Computed values

1. α-cristobalite SiO2(101) surface with 4.9 single silanol groups per nm², loss peak (mostly the O-H stretch of OH bonded to Hf and Si) in the infrared difference spectrum (after less before, reacting groups only, field normal to the surface, 20 cm-1 line width) of the step O-Hf(OMe)3* + H2S → O-Hf(OMe)2(SH)* + MeOH (earlier: Hf(OMe)4 monomer binds at O-H and loses OMe as MeOH), 1.6 nm² cell: r²SCAN+rVV10 (remark: such values missed their lab check in r2SCAN+rVV10; the product may have lower forms) harmonic frequency 3684 1/cm
2. amorphous InGaZnO4 with a surface OH density of 6.9 nm⁻², band of the Al-O stretch of OH bonded to Al (mixed with the skeletal bend at Ga bonded to five O; the lower in wavenumber of 2 such; one mode per cell) at the reacting site after the step O-AlMe(OiPr)* + H2O → O-Al(OH)(OiPr)* + CH4 (earlier: AlMe2(OiPr) monomer binds at O-H and loses Me as CH4), 1.2 nm² cell: r²SCAN+rVV10 (remark: one small patch, and a learned potential made the glass; the product may have lower forms) average length of the stretching bonds 1.704 Å, Cartesian interatomic force constant along the bond 23.3 eV/Å², relative weight of the specified vibration in the band 36 %
3. initially bare GaAs(110) surface at HBr coverage of 0.7 nm⁻², 1.35 nm² cell: r²SCAN+rVV10 (remark: from a provisional projection) pre-modification mean ICOHP of the back bonds to As that survive, at surface Ga that becomes bonded to 1 added Br -5.45 eV, ICOHP_avg,after of retained Ga–As back bonds for surface Ga coordinated by 1 added Br -4.80 eV
4. one Mg adatom on the H-saturated 4H-SiC(0001) surface, a single H on each topmost Si atom, unreacted with the surface: rev-vdW-DF2 (remark: the same calculation in r2SCAN+rVV10 missed its lab check) atomic binding energy to the surface, referenced to the atom in vacuum (positive if bound) 0.12 eV